TiO2 [P3121], Cl substituting for O, 1 in 18
functional: r²SCAN
remark: doubtful: it includes the strain energy of another functional's geometry
energy of substitution: 3.00 eV

(10-11)-oriented trigonal Ag2Cr2TiSe6 surface [P-31m, #162], t_film = 8.3 Å
functional: HSE06
net magnetic moment μ: 0.55 μ_B/atom

tetragonal Ti4P5 [I4/m, #87]
functional: PET-MAD-S 1.6 (machine-learned potential)
E_form: -1.07 eV atom⁻¹

Ti9MnGe7 [P1], middle pair
functional: r²SCAN
DOS within ~0.4 eV of EF: 0.637 states/eV per atom
DOS spin polarization near EF: 4.87 %
total spin magnetic moment of the cell: 3.954 μ_B
maximum local spin moment: 3.549 μ_B
pair interaction energy (negative = attractive): 0.283 eV

orthorhombic Ta2WMo5 [Fmmm, #69]
functional: r²SCAN
computed band-gap energy: 0.00 eV

(10-11)-oriented rhombohedral GeSb2Te4 surface [R-3m, #166], t_film = 7.3 Å
functional: PET-OMat-S (machine-learned potential)
surface energy: 0.16 J m⁻²

orthorhombic Sr2Rh4BiSb3 [C222, #21]
functional: AM05
DOS within ~0.4 eV of EF: 0.670 states/eV per atom

tetragonal SrAg6As2 [P4/mmm, #123], Ag-site Cu (Cu_{Ag}) (site 1 of 3), substitution level 1/24
functional: WC
remark: doubtful: it includes the strain energy of another functional's geometry
energy of substitution: 0.44 eV

trigonal Mo2V2S7Se [P3m1, #156], neutral vacant S site (Va_{S}) (site 6 of 7), 36 atoms per supercell
functional: r²SCAN+D3(BJ)
DOS within ~0.4 eV of EF: 0.195 states/eV per atom
DOS spin polarization near EF: -46.20 %
total spin magnetic moment of the cell: 5.8 μ_B
maximum local spin moment: 0.959 μ_B

(10-10)-oriented hexagonal Zr2Ta3Ir surface [P63/mmc, #194], t_film = 4.8 Å
functional: r²SCAN+SOC
surface energy: 2.52 J m⁻²

hexagonal Hf3B2Bi [P63/mmc, #194]
functional: r²SCAN+SOC
remark: doubtful
DOS within ~0.4 eV of EF: 0.365 states/eV per atom

Sr3In2As4 [C2/m]
functional: HSE06
computed smallest valence-to-conduction band gap at the same k-point: 0.978 eV

Ge3Si2 [I41/amd], neutral Si-on-Ge antisite (next to 4 Ge), 30-atom cell
functional: HSE06
computed maximum gap around the Fermi energy: 0.965 eV
computed HOMO-LUMO energy gap ΔEHL: 0.965 eV
experiment: Si0.4Ge0.6 (alloy, amorphous): optical gap = 1.53 eV (film, hydrogenated (about 10 at.% H), E04 gap (absorption 10^4 cm-1), photothermal deflection spectroscopy)

Sc2Pt2Ga, (100) film, approximately 8 Å thick, indexed in the unit cell of the ordered structure
functional: optB88-vdW
electron work function: 4.47 eV

(101)-oriented tetragonal BaFe2Si2 surface [I4/mmm, #139], t_film = 7.6 Å
functional: r²SCAN
remark: doubtful: the reference from which the result counts may be unsound
surface energy: 0.55 J m⁻²

trigonal SrAl2Ge2O8 [P-3, #147]
functional: SevenNet-l3i5 (machine-learned potential)
C44: 27.32 GPa
Poisson's ratio from the Hill-averaged bulk and shear moduli: 0.313
longitudinal wave velocity of the polycrystalline aggregate: 6.014 km/s
S-wave velocity of the polycrystalline material: 3.140 km/s
Debye temperature derived from elastic moduli: 423.1 K